Computed values

Q: What does HSE06 hybrid DFT give for ordered K1.5Li1.5As (R-3m, No. 166)?
A: The computed E_g (direct) is 1.79 eV and the computed E_g (with SOC) is 1.58 eV.

Q: What does r2SCAN+rVV10 give for NaClO4·2H2O (P-1, No. 2)?
A: The effective electron mass at 20° to the c direction is 0.56 m₀, the effective mass of electrons at an angle of 3° to [11−1] is 0.57 m₀ and the effective mass of electrons at an angle of 11° to [1−10] is 0.63 m₀.

Q: What does r2SCAN+rVV10 give for HgPb2O2IBr (Cm, No. 8)?
A: The magnitude of C_Q(Br) is 31.2 MHz and the highest NQR transition frequency for Br is 15.7 MHz.

Q: What does r2SCAN+rVV10 give for strontium calcium telluride (SrCa5Te6) (C2/m, No. 12)?
A: The bulk elastic modulus is 41 GPa.